First-principles data

compound  symmetry  case  functional  density of states within about 0.4 eV of the Fermi level [states/eV per atom]
Ni31Si12  P321, trigonal  neutral vacant silicon site (Vac(Si)) (site 5 of 5), 43-atom cell  HSE06 hybrid DFT  0.412